First-principles data

[LC-ωPBE-D3(BJ)/SMD//B3LYP-D4] oxidation of a model Si(100) site by ClO⁻ in water (Si-Si bond of SiF₂-Si, edge of a Si10 cage with H caps), 3 further explicit waters, etchant at 1 mol/L, one-step oxidation (remark: this method missed its lab check; in ωB97M-V/SMD it lies below a neighboring minimum, so is no barrier from that side): Gibbs energy of the transition state relative to the separated reactants (2 Si-O bonds form, Si-Si breaks and O-Cl breaks, 25 °C) = 42.8 kJ/mol